Calculations on the transition state for the gas-phase protolysis reaction Zr(OH)2Cl2 + H2O → Zr(OH)3Cl + HCl (singlet pathway) with ωB97X-D3(BJ) yield a forming H–Cl bond length of 1.40 Å and a Mayer bond order of the incipient H···Cl bond of 0.72.

Calculations on the reaction Si-O + H2S → Si-SH + H-O of one molecule with one Si-O bond in amorphous SiO2 with one OH group to six Si (modelled as Si36O75H6) (at one 1.59 Å bond picked as typical, with the attacked Si bonded to 4 O, and the leaving O to 2 Si at an angle of 172° to the bond) with r2SCAN+rVV10 (remark: this method missed its lab check on reaction energies; the glass is a bond-switching model; the attacked bond doesn't fully break) yield an energy change on reaction, starting from the free gas and the gas-free glass (negative when favoured) of 1.63 eV.

Calculations on magnesium substituting for titanium (Mg_Ti) in anatase TiO2 (N↑ − N↓ equivalent to 1 μB at q = +1 and 0 μB at q = 0) with DD-r2SCAN (remark: the same atoms are lower as another defect; such values missed their lab check) yield an effective phonon frequency ħΩ for charge state +1 in the +1/0 configuration coordinate diagram of 39 meV, an E_rel (q = 0, from the q = +1 geometry) of 1.57 eV, a S (q = 0, from the q = +1 geometry) of 33, an effective phonon frequency ħΩ for charge state 0 in the +1/0 configuration coordinate diagram of 44 meV and an emission linewidth at 0 K for electron capture by the +1 charge state of 0.64 eV.

Calculations on ZnSe (F-43m) with Al replacing 1.56% of the Zn atoms (3.4×10²⁰ cm⁻³) (neutral dopants in a periodic supercell, undoped r2SCAN lattice parameters) with r2SCAN meta-GGA (remark: not checked against measurements) yield a spin-orbit-induced change in the band-filling energy EF − Ec of the undoped host at equivalent rigid-band electron doping of 0.003 eV.